First-principles data

formula	system	functional	remark	IR band intensity per simulation cell (sum over both field directions parallel to the surface) [km/mol]
otherwise H-passivated (110) surface of Si	band of the wag of SiH2 bonded to two Si (one mode per cell) at the reacting site after the step Si2H6(g) → Si2H5* + H* (at two bonded surface atoms (bare Si and bare Si)), simulation cell of 1.3 nm²	PBEsol	not checked against measurements; the product may have lower forms; rough, from few k-points	260